DFT results

The neutral point defect V_Mo (site 1 of 2) in ZrWMo2S8 (space group P3m1) (36-atom simulation cell, with respect to the elemental phases) was studied in optB88-vdW (remark: doubtful: it includes the strain energy of another functional's geometry), where its defect formation energy equals 5.89 eV.
The (001) surface of Na3ScF6 (space group P21/c) (8.1 Å film) was studied in DFT (LDA) (remark: doubtful: it includes the strain energy of another functional's geometry), where its specific surface energy equals 0.59 J/m^2.
The neutral point defect V_O in KMnCO3F (space group P-6c2) (cell size N_atoms = 42) was studied in PBEsol+U (remark: not the ground state), where its net spin magnetization integrated over the cell equals 30 Bohr magnetons and its maximum site-projected spin moment equals 4.720 Bohr magnetons.
Within optB88-vdW, the point defect Al_Hg in Cd2HgZnTe4 (space group R3m) (substituted fraction x = 1/4) (remark: doubtful: it includes the strain energy of another functional's geometry) is found to have a ΔE_sub of -0.48 eV.
Within DFT-HSE06, the point defect Ge_Ga in Hf2GaC (space group R3m) (substituted fraction x = 1/7) is found to have a near-Fermi-level density of states (DOS, window half-width ≈ 0.4 eV) of 0.260 states/eV per atom.
The neutral point defect V_Se in Ag5Se (space group P-62m) (Ag-rich environment, 36 atoms per supercell) was studied in DFT-HSE06 (remark: doubtful: it includes the strain energy of another functional's geometry), where its defect formation energy equals 0.70 eV.
The (10-10) surface of MoNi5 (space group P-62m) (t_film = 11.3 Å) was studied in DFT (LDA), where its work function Φ equals 4.97 eV.
Within DFT-PBEsol, FrK2AgAu2Bi2 (space group C2/m) is found to have a bulk modulus K of 20 GPa.